SevenNet-l3i5 (machine-learned potential) gives InPt₂Mg (I4/mmm, no. 139) (remark: without LO-TO splitting) a top optical phonon of 263 cm-1.
GGA-PBEsol gives BiAgOSe (P4/nmm, no. 129) (remark: without LO-TO splitting) a top optical phonon of 397 cm-1.